Computed values

DFT (PBEsol) predicts that Ag1 La1 O2 (space group R$\bar{3}$m) (under uniaxial strain of -1% in the [0001] direction) has a lowest optical phonon at the zone centre (negative if imaginary) of 86.94 cm⁻¹.
SevenNet-0 (machine-learned potential) gives Hg1 Mg2 Se1 Te2 (space group P3m1) (fixed Cd$_2$HgSeTe$_2$ cell) a lowest optical phonon at the zone centre (negative if imaginary) of 31.83 cm⁻¹.
SevenNet-l3i5 (machine-learned potential) predicts that Sn2LaNbO6 (space group Fm-3m) has a lowest optical phonon at the zone centre (negative if imaginary) of -234.8 cm⁻¹.
DFT (PBE) predicts that InGa2AlO6 (space group R3) has a lowest optical phonon at the zone centre (negative if imaginary) of 140.5 cm⁻¹.